First-principles data

r2SCAN gives Co3Ir2 (space group C2/m) an energy of zero-point lattice vibrations of 29.8 meV atom⁻¹ and a constant-volume specific heat (Cv, 298 K) of 0.211 J/g·K.